Calculated properties

Within r2SCAN on HSE06 geometries, the Mg$_\text{Al}$–Ge$_\text{Al}$ complex in wurtzite AlN (charge -1, spin 1/2, about C1 symmetry, nucleus: Al with 4 N at 1.86 to 1.91 Å, 3.15 Å from the atom with the most spin) (remark: this charge is never the stable one; rough, as it's sensitive to the k-mesh; the isotropic part lacks core polarization) is found to have a ²⁷Al isotropic hyperfine coupling constant of 11.7 MHz and a ²⁷Al anisotropic hyperfine constant b (A∥ = a + 2b) of 1.26 MHz. Within PBEsol on HSE06 geometries, the C$_\text{O}$–C$_\text{O}$ complex in alpha-Al$_2$O$_3$ (charge -1, spin 1/2, about C1 symmetry, nucleus: Al with 5 O at 1.81 to 2.12 Å and 1 C at 1.99 Å, 1.99 Å from the atom with the most spin) (remark: the isotropic part lacks core polarization) is found to have a ²⁷Al isotropic hyperfine coupling constant of 15.1 MHz and a ²⁷Al anisotropic hyperfine constant b (A∥ = a + 2b) of 2.71 MHz.